First-principles data

When a vanadium-on-La substitution in rhombohedral LaNiO3 (1/8 substitution) is calculated with DFT (PBEsol) (remark: doubtful: the result may have an error that comes from the set-up or the analysis), the mean distance from the doped site to its 9 nearest neighbours is 2.268 Å. We ran r2SCAN meta-GGA on In substituting for Mg in CsMg4Bi3 (P4/mmm) (1 in 16) (remark: doubtful: the k-mesh, or the interpolation on it, may be too coarse) and found that its mean distance from the doped site to its 9 nearest neighbours is 3.350 Å. We ran r2SCAN meta-GGA on Cd substituting for Au (9-fold site) in SrAu4Zn6 (P-6m2) (8.33% Cd) and found that its mean distance from the doped site to its 9 nearest neighbours is 2.733 Å and its change in volume per atom is 0.986 %. When Ca substituting for Ba in Ba2Cu6P3 (P-62m) (1 in 6) is calculated with r2SCAN meta-GGA, the mean distance from the doped site to its 9 nearest neighbours is 3.096 Å and the change in volume per atom is -5.944 %. We ran r2SCAN meta-GGA on a Fe-on-Cu substitution (next to 3 In and 6 Y) in YCuIn (No. 157) (1/9 substitution) and found that its mean distance from the doped site to its 9 nearest neighbours is 2.934 Å and its change in volume per atom is 0.286 %. When a Mo-on-Nb substitution in NbSe2Cl2 (No. 2) (1/6 substitution) is calculated with r2SCAN+D3(BJ) (remark: doubtful: the cells may differ in a second way, such as a distortion that only some of them made, so their differences needn't come from the stated change), the mean distance from the doped site to its 9 nearest neighbours is 2.674 Å.